Computed values

Task: estimate the r2SCAN result for the Ga8PbAs6Te(110) surface (F-43m).
Answer: E_surf 0.53 J m-2

Q: What does r2SCAN give for the Zn2Co3ReAsS7(111) surface (P-43m) (non-spin-polarized) (remark: may be polar)?
A: The E_surf is 1.19 J m-2.

Q: What does r2SCAN+rVV10 give for the (110) surface of V3Tc4Mn (Im-3m)?
A: The E_surf is 3.32 J m-2.

Q: What does r2SCAN give for the (112) surface of Hf2Si (dihafnium silicide) (Fddd)?
A: The E_surf is 2.43 J m-2.

Q: What does r2SCAN+U give for the olivine manganese orthogermanate(201) surface (remark: may be polar)?
A: The E_surf is 0.98 J m-2.

Q: What does r2SCAN+rVV10 give for the LaTh2Sb3Te(010) surface (Cc)?
A: The E_surf is 1.04 J m-2.

Q: What does r2SCAN give for the (001) surface of Ca6Mg3Al (P21/m)?
A: The E_surf is 0.61 J m-2.

Task: estimate the r2SCAN result for the MnPd4H(111) surface (Amm2).
Answer: E_surf 1.55 J m-2

Q: What does PBEsol give for the YFe2Al2C(100) surface (P4/mmm) (non-spin-polarized)?
A: The E_surf is 1.97 J m-2.

Q: What does r2SCAN+U give for the Mn2MoF7(110) surface (C2) (remark: may be polar)?
A: The E_surf is 0.66 J m-2.

Q: What does r2SCAN give for the ScBeCF(0001) surface (P63mc) (remark: may be polar)?
A: The E_surf is 1.01 J m-2.

Task: estimate the r2SCAN result for the (010) surface of Ge3N4 (Cm).
Answer: E_surf 1.18 J m-2